Calculated properties

## BaCa3Zn2N2As2 in Pm
hybrid DFT (HSE06) results
calculated bandgap: 1.43 eV

## tetragonal Pb2GeO4 in I4/mmm, no. 139
DD-RSH-CAM results
calculated minimum vertical band gap: 3.654 eV
median optical transition energy E_med: 7.437 eV

## tetragonal Zr2W3TiC6 in P4mm, no. 99, +2% biaxial strain parallel to (100), zero out-of-plane strain
DFT (PBEsol) results
electronic density of states near the Fermi level (within about 0.4 eV): 0.384 states/eV per atom
strain energy: 18.10 meV atom⁻¹
average of the two in-plane principal stresses (tension taken as positive): 13.01 GPa

## In5AlP6 in C2/m
GAM results
formation energy from the elements: 0.37 eV atom⁻¹